Computed values

a free-standing (101) film of 3 cation layers cut from polar orthorhombic (Pca21) ZrO2, polar axis c, bare, faces named by its polarization as cut by r2SCAN+rVV10 (remark: not checked against measurements; the film left that phase as it relaxed, and what it became depends on the search) -> cation interlayer distance d_1,2, counted from the positive polar face 1.670 Å, cation interlayer distance d_2,3, counted from the positive polar face 1.670 Å